The reaction Hf(hfac)2* + F* + Hhfac(g) → Hf(hfac)3* + HF(g) at a top Hf atom (originally bonded to 6 F; already out on the surface, 6.3 Å from its lattice site) on fluorinated (-111)-oriented slab of monoclinic HfO2 with 18.3 × 10¹⁴ fluorine atoms per cm² (1.31 nm² cell of a rebuilt version of the surface) was studied in rev-vdW-DF2//r2SCAN+rVV10 (remark: not checked against measurements; crowded by its periodic images; the surface has many rebuilt forms, and lower ones may exist; the surface is metastable, as it has a lower form), where its reaction energy ΔE for taking up the ligand equals 0.60 eV.